Cu₃AsSe₄ (space group I4̄2m); OFR2; density of states within about 0.2 eV of the Fermi level 0.327 states/eV per atom
CoBi2O6 (space group P-31m), +2.4% uniaxial strain along [0001], other dimensions held; r2SCAN+rVV10; density of states within about 0.2 eV of the Fermi level 0.284 states/eV per atom; spin polarisation near the Fermi level -94.22 %; largest spin moment on one atom 2.715 μB; energy relative to the unstrained cell 3.135 meV/atom; uniaxial stress, positive in tension 3.336 GPa
La2NiP2 (space group I4/mmm), -1.5% biaxial strain in the (100) plane; GGA-PBEsol; density of states within about 0.2 eV of the Fermi level 0.293 states/eV per atom; energy relative to the unstrained cell 4.287 meV/atom; mean in-plane stress, positive in tension -1.951 GPa
YCuMnGe₂ (space group I4̄m2), uniaxial strain ∥ [110]: +0.75%; HISS; density of states within about 0.2 eV of the Fermi level 0.305 states/eV per atom; spin polarisation near the Fermi level -49.59 %; largest spin moment on one atom 4.220 μB; energy relative to the unstrained cell 0.410 meV/atom; uniaxial stress, positive in tension 0.973 GPa
Ca₂IrCuN₂ (space group Pmmm); PBEsol+SOC; density of states within about 0.2 eV of the Fermi level 0.327 states/eV per atom
Sr₄CoCuAg₂N₂ (space group I4/mmm); DFT-LDA; density of states within about 0.2 eV of the Fermi level 0.528 states/eV per atom; spin polarisation near the Fermi level -17.10 %; largest spin moment on one atom 0.703 μB
La₂YSn (space group P4/mmm); GGA-PBEsol; density of states within about 0.2 eV of the Fermi level 1.268 states/eV per atom; mean Fermi velocity 3.018 10⁵ m/s; shear modulus (Hill average) 30.54 GPa; Young's modulus (Hill average) 76.05 GPa; elastic constant C11 75.93 GPa; elastic constant C12 27.81 GPa
SrCaCd2Sn2 (space group P3m1), on the lattice of SrCaZn2Sn2; r²SCAN (remark: doubtful: it relaxed to a cell whose proportions differ from the given one's by over 8%); density of states within about 0.2 eV of the Fermi level 0.316 states/eV per atom
Y₃Au₂Ga (space group P4/mmm), [100] axis strained by +1.5%, remaining dimensions unchanged; r²SCAN; density of states within about 0.2 eV of the Fermi level 0.529 states/eV per atom; energy relative to the unstrained cell 2.107 meV/atom; uniaxial stress, positive in tension 1.716 GPa
HfTiSe4 (space group P2/m); optB88-vdW; density of states within about 0.2 eV of the Fermi level 0.167 states/eV per atom
TiPt3 (space group I4/mmm); revTPSS; density of states within about 0.2 eV of the Fermi level 0.596 states/eV per atom; mean Fermi velocity 3.384 10⁵ m/s
BaMgIn₃ (space group I4mm); GGA-PBEsol; density of states within about 0.2 eV of the Fermi level 0.358 states/eV per atom; shear modulus (Hill average) 18.98 GPa; Young's modulus (Hill average) 48.76 GPa; elastic constant C11 55.59 GPa; elastic constant C12 20.67 GPa; elastic constant C13 31.73 GPa
InSnSb (space group P3m1), uniaxial strain ∥ [0001]: +0.75%; GGA-PBEsol; density of states within about 0.2 eV of the Fermi level 0.398 states/eV per atom; mean Fermi velocity 8.915 10⁵ m/s
Zr₂Ir (space group I4/mcm); GAM; density of states within about 0.2 eV of the Fermi level 1.474 states/eV per atom
V₃Au₂ (space group I4/mmm); vdW-DF3-opt1; density of states within about 0.2 eV of the Fermi level 0.753 states/eV per atom
BaCa₂MgO (space group P4/mmm); OFR2; density of states within about 0.2 eV of the Fermi level 0.521 states/eV per atom